Computed values

* bare (11̄02) surface of α-Al₂O₃, ordered monolayer of the thiol C6H6S (R-SH → RS* + H*, R = phenyl, H* on a surface anion), Γ = 4.11 molecules nm⁻², 2/cell: BEEF-vdW on rev-vdW-DF2 geometries (remark: not checked against measurements) reaction energy per molecule relative to the uncoated surface and gas-phase molecules (negative = favorable) -1.18 eV